Simulation summary

Calculations on Gd2MoO2 (I4/mmm) (on the lattice of Gd2BiO2) with HSE yield a largest spin moment on one atom of 6.865 μB. Calculations on Mn3S2Te (P63mc) with r²SCAN yield a largest spin moment on one atom of 4.503 μB.